La2CuN3 (No. 71), +2.4% biaxial strain in the (100) plane / r²SCAN / volume 15.5 Å³ per atom
AgTlO2 (No. 166), +2.4% biaxial strain in the (11-20) plane / r²SCAN / volume 16.7 Å³ per atom
HgMg7S6Se2 (No. 156) / SevenNet-l3i5 (machine-learned potential) / volume 24.5 Å³ per atom
La3Pt2Ge2 (No. 71) / PBEsol / volume 24.5 Å³ per atom